Computed values

1. CdSe3TeZn3 (P3m1), ε_[11-20] = +0.75%, uniaxial: SevenNet-0 (machine-learned potential) strain energy E_s 0.157 meV/atom, tension-positive uniaxial stress 0.257 GPa
2. HfSSe (P3m1), (0001) in-plane biaxial strain of -2%: rVV10 volume 23.5 Å^3/atom